Computed values

Compound & System & Theory & Remark & Result \\
\hline
CN(ads) on Co(0001) & simulation cell of 0.85 nm² in the surface plane & r2SCAN+rVV10//rev-vdW-DF2 & not checked against measurements & integral formation energy per adsorbate at 1.2 nm⁻² coverage, vs. CH$_4$(g), NH$_3$(g) and H$_2$(g) 2.11 eV; integral formation energy per adsorbate at 2.4 nm⁻² coverage, vs. CH$_4$(g), NH$_3$(g) and H$_2$(g) 2.05 eV \\
CH$_3$C* on Si-terminated tetragonal WSi$_2$(112) & simulation cell of 1.24 nm² in the surface plane & r2SCAN+rVV10//rev-vdW-DF2 & not checked against measurements; the surface itself rearranges; a forced packing, past saturation & adsorbate formation energy averaged over the layer, 9.6 nm⁻², with chemical potentials set by CH$_4$(g) and H$_2$(g) 2.47 eV \\